Computed values

r²SCAN+rVV10 gives the reaction SiH3CH3(g) → SiH2CH3* + H* (dissociative adsorption) at two bonded surface atoms (bare Si and bare Si) on otherwise H-terminated Si(110) (slab model with a 1.25 nm² lateral cell) (remark: not checked against measurements) an adsorption energy before reaction (negative if bound) of -0.51 eV and a reaction energy (from the separated reactants to the product) of -2.40 eV.
RPBE//r²SCAN+rVV10 gives the etch step (*O)3Si(NH2) + HF(g) → (*O)2SiF(NH2) + *OH (HF breaking the Si-O back bond) on hydroxylated (101) face of α-cristobalite (SiO2) bearing 4.9 Q³ silanols per nm² (simulation box with 1.63 nm² in-plane area) (remark: not checked against measurements) an adsorption energy before reaction (negative if bound) of -0.58 eV, a reaction energy (from the separated reactants to the product) of 0.87 eV and a reaction energy (from the separated reactants to the product, at the best site found) of -0.10 eV.